Calculated properties

Crystal  Symmetry  System  Functional  Result
Ge1 Si5  P3m1, no. 156  -  DFT (PBEsol)  min. optical phonon freq. at Γ (imag. as negative) 83.85 cm-1
Be2 Mg1 P2  P-3m1, no. 164  [11-20] axis strained uniaxially by -2.4%  CHGNet 0.3.0+D3(BJ) (machine-learned potential)  V/N 13.6 Å³/atom
Hf2 Mo1 N4 Zr1  P3m1, no. 156  under biaxial strain of +2% in the (0001) plane  PET-OMat-S (machine-learned potential)  strain-induced change in total energy 9.849 meV/atom; average in-plane stress (tensile positive) 6.489 GPa
farringtonite Mg3P2O8  -  [100], [010] shear strain component = +3%  DFT (PBE)  mean nearest-neighbor separation 1.654 Å; shortest O nearest-neighbour distance 1.542 Å; longest O–X distance (X = first-shell neighbor) 1.566 Å